Computed values

When TaMo2C3 (No. 194) is calculated with r2SCAN, the formation energy is -0.29 eV per atom.
We ran r2SCAN on Ca2TaN3 (No. 36) and found that its formation energy is -1.48 eV per atom.
When LaCoGe3 (No. 107) is calculated with r2SCAN, the formation energy is -0.57 eV per atom.
We ran r2SCAN+rVV10 on CuIrTe2 (No. 58) and found that its formation energy is -0.04 eV per atom.
When LiSiSe2 (P-1) is calculated with r2SCAN, the formation energy is -0.85 eV per atom.
We ran r2SCAN+rVV10 on TeO2 (No. 92) and found that its formation energy is -0.95 eV per atom. Experimentally, TeO2 (tellurite, Pbca) has a formation enthalpy of -77.1 kcal/mol.
We ran r2SCAN on In4B9N13 (No. 8) and found that its formation energy is -0.91 eV per atom.
We ran r2SCAN on K7NaZn4Ge4O15(O2) (No. 4) and found that its formation energy is -1.79 eV per atom.
We ran r2SCAN on W7ReSi4 (No. 5) and found that its formation energy is -0.16 eV per atom.
We ran r2SCAN+rVV10 on K12Cd5BeTe11 (No. 1) and found that its formation energy is -0.95 eV per atom.
When Hf3MnCu3Be2 (No. 189) is calculated with PBEsol, the formation energy is -0.06 eV per atom.
We ran r2SCAN+rVV10 on CdZnBe3S5 (No. 1) and found that its formation energy is -1.06 eV per atom.
When Ta4Ir5Ga (No. 12) is calculated with LDA, the formation energy is -0.55 eV per atom.
When Ca2C3 (No. 220) is calculated with r2SCAN, the formation energy is -0.13 eV per atom.
When HgMoO4 (No. 63) is calculated with r2SCAN+U, the formation energy is -1.42 eV per atom.
We ran HSEsol on Al2SbAs (Pmn21) and found that its formation energy is -0.40 eV per atom.
We ran r2SCAN on CsMgP (No. 129) and found that its formation energy is -0.79 eV per atom.
When NaMoSe2 (No. 2) is calculated with HSE06+D3, the formation energy is -0.85 eV per atom.
When BaZnO2 (No. 63) is calculated with HSE06, the formation energy is -2.09 eV per atom.
When CmBN2 (No. 167) is calculated with r2SCAN, the formation energy is -1.48 eV per atom.
We ran r2SCAN+rVV10 on MgTe (No. 129) and found that its formation energy is -0.93 eV per atom. When MgTe (wurtzite (B4), P63mc) is measured, the formation enthalpy is -208 kJ/mol (298 K).
When Ba6Pb7HgSe14 (No. 148) is calculated with r2SCAN+rVV10, the formation energy is -1.33 eV per atom.
When Y6ThIr6 (No. 107) is calculated with r2SCAN, the formation energy is -0.80 eV per atom.
When Ca4TiN4 (P-43n) (no spin) is calculated with r2SCAN, the formation energy is -1.28 eV per atom.